Computed values

formula & case & functional & remark & C_Q(¹⁷O) [MHz] & quadrupolar asymmetry parameter η_Q \\
\hline
amorphous In-Ga-Zn oxide (In:Ga:Zn = 3:2:1) & O atom (bonded to 1 In, 1 Ga and 1 Zn; 2.66 Å from the defect) at an O vacancy with one H 2.4 Å away (charge -1; as H on metal; the missing O was bonded to 1 In, 1 Ga and 2 Zn; the metals nearest to the vacant site are In at 1.7 Å, In at 1.9 Å, Ga at 2.5 Å, In at 2.5 Å and In at 3.4 Å) & DFT-r2SCAN & such values missed their lab check; a learned potential made the glass; it may ionize in a larger cell; metals trap two of the electrons, and in HSE06 such forms are almost never as stable as charge +1 & -4.49 & 0.71 \\